At the r²SCAN level, YRhPdGe2 (P4/nmm) shows a permittivity at 633 nm (ε1) of -4.9 and a permittivity at 633 nm (ε2) of 15.
According to r²SCAN, FeMoBaP₂ (I4̄m2, no. 119) has a permittivity at 633 nm (ε1) of 5.3 and a permittivity at 633 nm (ε2) of 12.
According to r²SCAN, AuPdBa₂ (Fm3̄m, no. 225) has a permittivity at 633 nm (ε1) of 8.3 and a permittivity at 633 nm (ε2) of 18.
At the r²SCAN level, AlCuMg (Imma, no. 74) shows a permittivity at 633 nm (ε1) of -20 and a permittivity at 633 nm (ε2) of 33.
According to r²SCAN, Ta4Nb5W (P4/mmm) has a permittivity at 633 nm (ε1) of -1.1 and a permittivity at 633 nm (ε2) of 15.
According to r²SCAN, Rh₂Ho (Fd3̄m, no. 227) has a permittivity at 633 nm (ε1) of -13 and a permittivity at 633 nm (ε2) of 26.
At the r²SCAN level, SnAg₃Ca₄ (R3̄m, no. 166) shows a permittivity at 633 nm (ε1) of -7.9 and a permittivity at 633 nm (ε2) of 7.3.
At the r²SCAN level, GaSrBaSi (Amm2, no. 38) shows a permittivity at 633 nm (ε1) of 6.4 and a permittivity at 633 nm (ε2) of 15.